Within DFT-HSE06, a nanosheet of CaMnCl₆ is found to have an E_vac − E_CBM of 5.9 eV.
A neutral Sb-on-As antisite in PtSbAs (P213) (48-atom cell) was studied in DFT-HSE06, where its calculated widest DOS gap near the Fermi level EF equals 0.290 eV and its calculated HOMO-LUMO gap equals 0.290 eV.
Ti₃Fe₂Ru₄Si₃ (Imm2) was studied in vdW-DF2 (remark: doubtful: the gap is so narrow that the bands may be inverted), where its harmonic mean of the directional hole effective masses equals 0.231 m0.
Within vdW-DF3-opt1, Cd₂HgSTe₂ (I4̄m2) is found to have a calculated HOMO-LUMO gap of 0.000 eV.
Within DFT-PBEsol, the neutral point defect V_Si (site 2 of 2) in Sn₅Ge₅Si₂ (Cm) (periodic cell with 36 atoms) (remark: doubtful: it relaxed to a cell whose proportions differ from the given one's by over 8%) is found to have a density of electronic states g(E) within roughly 0.4 eV on either side of the Fermi level of 0.220 states/eV per atom.
Within HSEsol, V₄Mo₅ (I4/mmm) is found to have a density of electronic states g(E) within roughly 0.2 eV on either side of the Fermi level of 0.554 states/eV per atom.
Within TM, titanium nickelide (P4/nmm) is found to have a calculated band gap Eg of 0.0 eV. Experimentally, TiNi (phase not stated) has a band gap of 0 eV (metallic, no gap).
Within DFT-r2SCAN, the point defect Ta_Hf in HfMn₂Ga₅ (C2/m) (substituted fraction x = 1/4) is found to have a density of electronic states g(E) within roughly 0.4 eV on either side of the Fermi level of 0.353 states/eV per atom, a spin polarization P close to the Fermi level of -11.29 %, a net spin magnetisation per cell of 24.04 Bohr magnetons and a maximum atom-resolved spin moment of 3.270 Bohr magnetons.
The neutral point defect Fe_Al in FeAlO₄ (I4₁md) (supercell size: 36 atoms, reference: pure elements) was studied in r²SCAN+rVV10 (remark: not the ground state), where its formation enthalpy equals 4.2 eV.
Within DFT-HSE06, the neutral point defect Oᵢ in Ti₂SbS (R3m) (supercell size: 52 atoms, reference: pure elements) (remark: doubtful: it includes the strain energy of another functional's geometry) is found to have a formation enthalpy of -1.6 eV.
Within vdW-DF2, the point defect Sb_Fe (15-fold site) in Fe₅Si₃ (P6₃/mcm) (substituted fraction x = 1/20) (remark: doubtful: it includes the strain energy of another functional's geometry) is found to have a substitution energy of 3.8 eV.
Within HISS, a (0001)-cut slab of Ti₄In₃ (thickness ≈ 12 Å, indexed as {0001} in the underlying hexagonal cell) is found to have a density of electronic states g(E) within roughly 0.2 eV on either side of the Fermi level of 0.498 states/eV per atom.